a freestanding (001)-oriented monoclinic Hf0.5Zr0.5O2 (P21/c) thin film with a thickness of 6 cation layers (Hf and Zr in alternate planes, 2×1 cell, bare, doped with 1 La for Hf and 1 F for O per 53 Å² cell, dopants in the outermost cation layer at the face with the lower vacuum level before doping) was studied in r2SCAN+rVV10 (remark: not checked against measurements), where its dopant-induced mean bond-vector change of cation layer 1 (layers counted from the face with the higher vacuum level prior to doping) equals 0.00 Å, its dopant-induced mean bond-vector change of cation layer 2 (layers counted from the face with the higher vacuum level prior to doping) equals 0.00 Å, its dopant-induced mean bond-vector change of cation layer 3 (layers counted from the face with the higher vacuum level prior to doping) equals 0.01 Å, its dopant-induced mean bond-vector change of cation layer 4 (layers counted from the face with the higher vacuum level prior to doping) equals 0.02 Å, its dopant-induced mean bond-vector change of cation layer 5 (layers counted from the face with the higher vacuum level prior to doping) equals 0.09 Å and its dopant-induced mean bond-vector change of cation layer 6 (layers counted from the face with the higher vacuum level prior to doping) equals 0.31 Å.
the gas-phase adduct of Ta(CH3O)Br4 with CH3OH preceding protonolysis to Ta(CH3O)2Br3 and HBr (singlet state) was studied in PBE0-D3(BJ)//ωB97X-D3(BJ) (remark: not checked against measurements), where its relative enthalpy ΔH at 298 K (isolated reactants taken as zero) equals -86.3 kJ mol⁻¹.
Within r2SCAN, a Zn atom (bonded to 4 O; 3.55 Å from the defect) at an O vacancy holding one H (charge +1; as H on metal; the missing O was bonded to 3 Ga; nearest metals Ga at 1.8 Å, Ga at 1.8 Å, Ga at 3.3 Å, Ga at 3.4 Å and Ga at 3.4 Å) in amorphous InGaZnO_x (In/Ga/Zn molar ratio 1/3/2) (remark: not checked against measurements; a learned potential made the glass; without the cell's charged background, about 0.2 eV higher per unit of positive charge; with the core hole its sign may differ) is found to have a Zn 1s BE shift (initial state only) vs. mean Zn BE of the defect-free film of -0.43 eV and an initial-state ΔBE(Zn 1s) vs. the same atom without the defect of -0.01 eV.
Cl2-driven aqueous oxidation of Si-H in the Si(OSiH3)3-H model cluster of native silicon oxide (3 additional explicit water molecules, 1 M etchant, single-step oxidation) was studied in ωB97M-V/SMD//B3LYP-D4 (remark: this method missed its lab check), where its free energy of the pre-reaction complex with respect to the isolated reactants at 25 °C equals 39.9 kJ mol⁻¹, its Gibbs energy of the transition state relative to the separated reactants (Si-O forms, H-Cl forms, Si-H breaks, Cl-Cl breaks and H transfer, 25 °C) equals 51.7 kJ/mol and its Gibbs energy ΔG of the post-reactive complex relative to the reactants at infinite separation (25 °C) equals -296.0 kJ mol⁻¹.
the reaction N2O* → N2* + O* on Mo(110) precovered with 10.7 O per nm² (1.12 nm² cell) was studied in rev-vdW-DF2 (remark: not checked against measurements; the layer rearranges into a higher form than its reference, and a lower one may exist; an adsorbed state may be short-lived; it may split as it lands; the layer has a lower arrangement that the search missed), where its ΔE_rxn (species adsorbed separately) equals -3.02 eV.
Within HSE06-D3(BJ)//r2SCAN+rVV10, the etch step (*Si)SiH3 → *SiH + SiH2(g) (SiH2 leaving; once the site has reacted with 2 H2) on Si0.5Ge0.5(100)-(2×1), with one H on each dimer atom (at the Si that starts bonded to H at 1.48, H at 1.49, H at 1.49 and Si at 2.35 Å, whose 1.48 Å bond breaks, whose 2.35 Å bond breaks, 1.22 nm² cell) (remark: r2SCAN+rVV10 missed its lab check on desorption; may include the relief of strain in an etched pit; one random arrangement of the alloy) is found to have a reaction energy E_rxn with the separated products as the final state of 2.91 eV.
Within TASK, a Si vacancy near the interface of HfO2/SiO2 on Si0.75Ge0.25(001) strained to Si (1.6 Å into the Si0.75Ge0.25 from interface 4, the lower (001) face of Si0.75Ge0.25 against SiO2, at a site bonded to 4 Si) (remark: one site in one model; includes a wider rearrangement of the stack; not converged with the cell's size; the same calculation in HSE06 missed its lab check) is found to have a U_eff (q = -1) of 0.55 eV.
Within r2SCAN ΔSCF on r2SCAN+rVV10 geometries, a Cl atom (in Cl2Hf; bonded to Hf) of the adsorbed product of the step O-H* + O-HfCl3* → (O)2HfCl2* + HCl (earlier: HfCl4 binds at O-H and loses Cl as HCl) on hydroxylated monoclinic ZrO2(-111) surface (4.5 bridging OH/nm²) (coverage = 0.75/nm2) (remark: not checked against measurements; the product may have lower forms) is found to have a Cl 2p3/2 XPS chemical shift referenced to the Cl atom bonded to Hf in the free HfCl4 molecule of -3.37 eV, an initial-state contribution to the Cl 2p3/2 core-level shift relative to Cl bonded to Hf in gas-phase HfCl4 of -2.43 eV and a final-state effect on the Cl 2p3/2 core-electron binding energy shift from Cl bonded to Hf in gaseous HfCl4 of -0.94 eV.
Within rev-vdW-DF2, an ordered monolayer of the carboxylic acid C13H26O2 (R-COOH → RCOO* + H*, R = dodecyl, H* on a surface anion) on clean wz-ZnO(10-10) surface (Γ = 4.47 molecules nm⁻², 3/cell) (remark: this kind of calculation missed its lab check; such changes were mostly too negative) is found to have a work function shift ΔΦ on coating (vacuum-level step, excluding band bending) of -0.58 eV.
The reaction Si-Si + H2S → Si-SH + H-Si of one molecule with one Si-Si bond in hydrogenated amorphous silicon-carbon alloy (a-SiC:H) with 42 at.% H (model composition Si40C44H60) (for one 2.31 Å bond taken as typical, with Si (coordinated to 2 C and 2 Si, at 103°, 113° and 114° to the bond) displaced from the attacked Si (coordinated to 1 H, 2 C and 1 Si)) was studied in r2SCAN on r2SCAN+rVV10 geometries (remark: the same calculation in r2SCAN+rVV10 missed its lab check on reaction energies; the glass is a bond-switching model), where its reaction energy ΔE referenced to the isolated molecule and the bare glass, negative if favorable equals 1.38 eV.
Tb-doped tetragonal (P42/nmc) HfO2 with Tb on 18.8% of cation sites and compensating vacancies on 4.69% of O sites (no applied stress, one SQS realization with cell contents Hf26Tb6O61) was studied in HSE06 (remark: not checked against measurements; the tetragonal cell is distorted, and is tetragonal only on average; nearer to cubic than to tetragonal; 4f levels left out), where its calculated band gap E_g (counting any defect levels) equals 5.85 eV.
The band of the scissor of AsH2 bonded to Si (one mode per cell) at the reacting site after the step AsH3(g) → AsH2* + H* (at the two atoms of one dimer (bare Si and bare Sn)) on clean, 2×1-reconstructed (001) face of silicon (computational cell 2.4 nm² in area) was studied in r2SCAN+rVV10 (remark: the product may have lower forms), where its harmonic vibrational frequency equals 967 cm⁻¹ and its harmonic frequency with H replaced by D equals 688 cm⁻¹.
Within LAK on r2SCAN geometries, heavily doped GaAs (F-43m) with 3.12% substitution of As by P ([P] = 6.9×10²⁰ cm⁻³) (periodic charge-neutral doping, pristine r2SCAN lattice constants, SOC not included) (remark: not checked against measurements) is found to have a ΔE_V on doping (host-core aligned) of -0.014 eV, an unfolded spectral weight of the valence band maximum of 100 %, a P contribution to the valence band maximum of 1.8 %, a doping-induced conduction band edge shift (aligned at the host cores) of -0.004 eV, a Bloch spectral weight of the CB edge of 100 % and an atom-projected weight of P at the conduction band edge E_C of 1.8 %.
Within PBE0-D3(BJ)/SMD//B3LYP-D4 with no outer waters, the aqueous conversion of [CeF2(OH)(H2O)5]⁺ (dodecahedral, singlet) to [CeF2(OH)(H2O)3]⁺ (octahedral, singlet) (balanced by liquid water) (remark: not checked against measurements) is found to have a ΔG⦵ at 25 °C of -14.9 kJ mol⁻¹.
Within PBEsol on rescaled r2SCAN geometries, an unsupported Ø 1.25 nm nanowire with [2-1-10] axial orientation, made of Re (P63/mmc) (periodic cell of 23 atoms, current parallel to the wire, at 300 K) (remark: not checked against measurements) is found to have a ballistic conductance at E − E_F = -0.2 eV of 17.2 G₀, a ballistic conductance at E − E_F = -0.1 eV of 16.4 G₀, a ballistic conductance at E − E_F = +0.1 eV of 18.7 G₀ and a ballistic conductance at E − E_F = +0.2 eV of 17.2 G₀.
the P_Si–H complex near the Si(001)/Si2N2O interface (depth in Si = 3.5 Å, relative to interface 1) was studied in HISS (remark: one site in one model; one charge is only metastable; includes a wider rearrangement of the stack; an unsure charge correction; the same calculation in HSE06 missed its lab check), where its ε(+1/0) − E_VBM, Si equals 1.64 eV.